1. hexagonal Ca4BiO3 (#194): rev-vdW-DF2 ΔE_f -2.47 eV per atom
2. trigonal NaF3 (#165): r²SCAN ΔE_f -1.45 eV per atom